Simulation summary

Q: What does DFT-r2SCAN give for LaAu5In (space group P4/nmm)?
A: The permittivity at 633 nm (ε1) is -6.4 and the permittivity at 633 nm (ε2) is 24.